DFT results

compound; space group; case; expt.; functional; remark; result
Al₂AsP; P4̄m2, No. 115; Cd_Al defect, 1 in 16; -; revPBE+D3(BJ); doubtful: it includes the strain energy of another functional's geometry; ΔE_sub 1.8 eV
GaS; R-3m; sheet, 1 layer; -; HSE06@PBE; -; electron affinity χ 3.3 eV
HfO₂ (hafnium oxide); P4₂/nmc, No. 137; -; HfO2 (phase not stated): band gap = 5.65 eV (indirect); HSE06; -; "calculated widest band gap in the vicinity of the Fermi level 6.300 eV; calculated HOMO-LUMO energy gap ΔE_HL 6.300 eV"
calcite-type iron borate; -; -; ordered moment = 4.7 μB (for Fe, 77 K); PBEsol+U; -; maximum spin magnetic moment on a single atom 4.228 Bohr magnetons